Q: What does r2SCAN give for orthorhombic Al4N2PSb (Amm2)?
A: The cell volume per atom is 16.1 Å3/atom.

Q: What does r2SCAN give for Fe2Ru3CoAl6 (Amm2)?
A: The cell volume per atom is 12.7 Å3/atom.

Task: estimate the PBEsol result for monoclinic Ti3SrO7 (P21/m).
Answer: cell volume per atom 12.1 Å3/atom

Q: What does r2SCAN give for orthorhombic Co4Ir2Fe (Amm2)?
A: The cell volume per atom is 12.2 Å3/atom.

Q: What does r2SCAN give for cubic ordered BaMo0.5W0.5O3 (Fm-3m)?
A: The cell volume per atom is 13.5 Å3/atom.

Task: estimate the r2SCAN result for trigonal ordered Ga0.5Al1.5NP (P3m1).
Answer: cell volume per atom 15.3 Å3/atom

Task: estimate the PBEsol result for monoclinic Al3CuY2 (Cm).
Answer: cell volume per atom 19.8 Å3/atom

Task: estimate the SevenNet-0 (machine-learned potential) result for monoclinic Sn2HfCa3N6 (C2/m).
Answer: cell volume per atom 13.3 Å3/atom

Task: estimate the MACE-MPA-0+D3(BJ) (machine-learned potential) result for orthorhombic PtK2I3Br (Amm2).
Answer: cell volume per atom 39.0 Å3/atom

Task: estimate the PET-OMat-S (machine-learned potential) result for CaLa2Ni4Ga2 (C2/m).
Answer: cell volume per atom 19.5 Å3/atom

Q: What does PET-OMat-S (machine-learned potential) give for orthorhombic AlNi2 (Pnma)?
A: The cell volume per atom is 11.5 Å3/atom.

Task: estimate the PBEsol result for tetragonal GaInAgNaTe4 (I-4).
Answer: cell volume per atom 33.2 Å3/atom